NiAl (Pm-3m), Ga on Ni's site at the antiphase boundary on (110), with a shift of 1/2[1-11], after sliding sideways from the ideal structure by PBEsol on r2SCAN geometries (remark: not checked against measurements) => segregation energy (on the site nearest the fault plane, negative if bound) -0.547 eV
HCOOH(ad) → HCOO(ad) + H(ad) on Cp/Rh(111) (Cp precoverage 1.9 × 10¹⁴ cm⁻²), supercell area of 1.57 nm² by optB88-vdW//rev-vdW-DF2 (remark: the same calculation in rev-vdW-DF2 missed its lab check on clean surfaces' barriers) => reverse activation barrier from the separately adsorbed products 0.99 eV
formation of the IrF2⁺/O⁻ ion pair in electron collisions with free IrOF2 molecules by ωB97M-V//ωB97X-D3(BJ) (remark: not checked against measurements) => thermochemical threshold energy at 0 K 13.08 eV
reaction 3 Mo(PF3)6(g) + SiH3N(CH3)2(g) → Mo3Si(s) + 18 PF3(g) + CH3NCH2(g) + 2 H2(g) by optB88-vdW//rev-vdW-DF2 (remark: this method missed its lab check, putting depositions too far uphill) => electronic reaction energy 9.75 eV, reaction free energy with each gas at 1 bar (200 °C) -4.80 eV, reaction free energy with each gas at 1 bar (300 °C) -7.51 eV, reaction free energy with each gas at 1 bar (400 °C) -10.17 eV
bare Cu(111) surface, reaction HfCp2Cl2 → Hf(C5H5)2Cl* + Cl* (HfCp2Cl2 = dichlorobis(cyclopentadienyl)hafnium) at a full inhibitor layer of aniline (bound by aniline → C6H6N* + ½ H2; 5.4 per nm²), less one molecule per cell,, 1.48 nm² surface unit cell, gas-phase pressure of 10 Pa by transition-state theory on optB88-vdW//r2SCAN+rVV10 (remark: not checked against measurements; a surface atom is drawn up, over an unknown barrier; from a constrained structure, not a true saddle; with estimated vibrations) => log10 of the rate constant of the reaction from the adsorbed state in s⁻¹ (250 °C) -11.8
c-In2O3, Ti-vacancy pair (Ti_In–V_In), charge -1, spin 1/2, on the In site with 6 O at a mean 2.18 Å and the In site with 6 O at a mean 2.19 Å, about C1 symmetry, nucleus: O with 4 In at 2.17 to 2.25 Å, 2.72 Å from the atom with the most spin by r2SCAN on HSE06 geometries (remark: this charge is never the stable one) => quadrupole coupling eQVzz/h of ¹⁷O 1.83 MHz, net spin on the atom (in its Voronoi cell) 0.055 electrons
tetragonal (P42/nmc) Hf0.5Zr0.5O2 with Y on 6.25% of the cation sites, Ce on 3.12% of the cation sites and compensating vacancies on 1.56% of the O sites, stress-free, one quasi-random Zr15Hf14Y2CeO63 cell by DFT-r2SCAN => shortest edge of the pseudocubic cell 5.108 Å, middle edge of the pseudocubic cell 5.122 Å, longest edge of the pseudocubic cell 5.196 Å
the gas-phase dissociation AlCl2(OiPr) → AlCl(OiPr) + Cl by r2SCAN-D4//ωB97X-D3(BJ) (remark: not checked against measurements) => bond dissociation energy at 0 K 4.95 eV
non-crystalline SiO2 with 4.1 surface OH groups per square nanometer, reaction [C2F3O2]* + HfCl4 → Cl* + [C2F3O2]HfCl3 at a full inhibitor layer of CF3COOH (bound by CF3COOH + OH* → C2O2F3* + H2O; 3.4 per nm²), less one molecule per cell,, 1.45 nm² surface unit cell, gas-phase pressure of 10 Pa by transition-state theory on HSE06-D3(BJ)//r2SCAN+rVV10 (remark: not checked against measurements; one patch of a glass that a learned potential made; the slab has a lower form; with estimated vibrations) => log10 of the net rate per site in s⁻¹, ignoring competing reactions (150 °C) -6.4, log10 of the net rate per site in s⁻¹, ignoring competing reactions (250 °C) -5.3, log10 of the net rate per site in s⁻¹, ignoring competing reactions (350 °C) -4.6
bare h-La2O3(0001) slab, 1.20 nm² supercell by r2SCAN+rVV10 => highest occupied level of the slab (relative to vacuum) -5.74 eV, lowest unoccupied level of the slab (relative to vacuum) -1.29 eV
electron-impact cracking of C2F5CN gas to C2F5⁺ + CN + 2e⁻, parent molecule: pentafluoropropionitrile by ωB97M-V//ωB97X-D3(BJ) => thermochemical threshold energy at 0 K 14.12 eV
wurtzite GaN (P63mc), As on N's site next to a vacancy of Ga, net spin 1 μB at charge 0 and 0 μB at charge -1 by DD-r2SCAN (remark: the same atoms are lower as another defect; it has rearranged away from the named sites; the carrier changes its orbital on the way; one vibration describes it poorly; one charge is never the lowest (negative U); from an extrapolated curve; such barriers missed their lab check, and real ones can be far lower) => classical capture barrier from the configuration-coordinate curves (electron capture at charge 0) 1.01 eV
bare Co(0001) surface, reaction Ta(NMe2)5 → C10H29N5Ta* + H* (by C-H scission; Ta(NMe2)5 = pentakis(dimethylamido)tantalum), 0.84 nm² surface unit cell, gas-phase pressure of 10 Pa by transition-state theory on rev-vdW-DF2//r2SCAN+rVV10 (remark: this method missed its lab check on sticking probabilities; assumes that the H is carried off; crowded by its periodic images) => log10 of the net rate per site in s⁻¹, ignoring competing reactions (150 °C) 4.1, log10 of the net rate per site in s⁻¹, ignoring competing reactions (250 °C) 4.1, log10 of the net rate per site in s⁻¹, ignoring competing reactions (350 °C) 3.9, log10 of the net rate per site in s⁻¹, ignoring competing reactions (450 °C) 3.5
the reaction Al(Me-amd)I2* → Al(Me-amd)I* + I* on Al-terminated θ-CuAl2(001), Me-amd: N,N'-dimethylacetamidinate by harmonic transition-state theory on rev-vdW-DF2 (remark: this method missed its lab check on barriers) => log10 of the forward rate constant in s⁻¹ (200 °C) 11.2, log10 of the forward rate constant in s⁻¹ (300 °C) 11.5, log10 of the forward rate constant in s⁻¹ (400 °C) 11.6, log10 of the backward rate constant in s⁻¹ (300 °C, per site at unit coverages) 10.7, log10 of the reaction probability per collision from the gas (300 °C) 0.0
Sb_Co defect 0.7 Å beneath the Si-terminated (111) surface of CoSi2, antimony relaxes away from the ideal site by BEEF-vdW on rescaled rev-vdW-DF2 geometries (remark: the same calculation in rev-vdW-DF2 missed its lab check on pure metals; the thin clean slab is slightly more stable with its upper planes slid) => substitution energy (Sb taken from gaseous SbH3 minus 3/2 H2, Co returned to ferromagnetic solid Co) -0.36 eV
gas-phase reaction GaI3 + HF → GaFI2 + HI by transition-state theory on PBE0-D3(BJ) (remark: not checked against measurements; the saddle lies below the separated products; the barrier from the reactants' complex may be much higher) => log10 of the rate per molecule in s⁻¹ under 100 Pa of the co-reactant (200 °C) -0.7, log10 of the rate per molecule in s⁻¹ under 100 Pa of the co-reactant (300 °C) 0.1, log10 of the rate per molecule in s⁻¹ under 100 Pa of the co-reactant (400 °C) 0.6